{"formula": "RaSrBr4", "sg": "R-3m", "case": "+3% biaxial strain in the (0001) plane, other dimensions held", "xc": "r2SCAN+rVV10", "computed direct gap E_g,dir [eV]": 4.713}
{"formula": "AsBiCa2Mg", "sg": "Cmc21, #36", "xc": "GGA-PBEsol", "computed direct gap E_g,dir [eV]": 0.721}
{"formula": "CN", "sg": "Pnnm, #58", "case": "+1% biaxial strain in the (010) plane, other dimensions held", "xc": "GGA-PBEsol", "computed direct gap E_g,dir [eV]": 4.276}
{"formula": "SSeSn", "sg": "P21/m, #11", "xc": "GW (G0W0 from r2SCAN)", "computed direct gap E_g,dir [eV]": 1.869}
{"formula": "In5Sb3SnTe", "sg": "P1, #1", "case": "-3.6% uniaxial strain along [010]", "xc": "HSEsol", "remark": "doubtful: the gap is so narrow that the bands may be crossed or inverted", "computed direct gap E_g,dir [eV]": 0.186}
{"formula": "ClH2Se", "sg": "P1, #1", "case": "at 8 GPa", "xc": "r2SCAN0", "computed direct gap E_g,dir [eV]": 4.091}
{"formula": "AgCl6Ta", "sg": "R-3, #148", "case": "+1.5% biaxial strain in the (0001) plane", "xc": "RS-DDH+SOC", "computed direct gap E_g,dir [eV]": 4.152}
{"formula": "Cd3Hg2Se5", "sg": "I-4m2, #119", "xc": "PBEsol0+SOC", "computed direct gap E_g,dir [eV]": 1.118}
{"formula": "In2GaN3", "sg": "P3m1", "xc": "MVS", "computed direct gap E_g,dir [eV]": 0.614}
{"formula": "Al4P3Sb", "sg": "Amm2, #38", "case": "-3.6% uniaxial strain along [100], other dimensions held", "xc": "LAK", "computed direct gap E_g,dir [eV]": 0.657}
{"formula": "HfSSe", "sg": "P21/m, #11", "xc": "r2SCAN+rVV10", "computed direct gap E_g,dir [eV]": 1.198}
{"formula": "Cd3HgSTe3", "sg": "P3m1, #156", "xc": "HSE12", "computed direct gap E_g,dir [eV]": 0.920, "hole effective mass m_h* harmonically averaged over directions [m₀]": 0.215}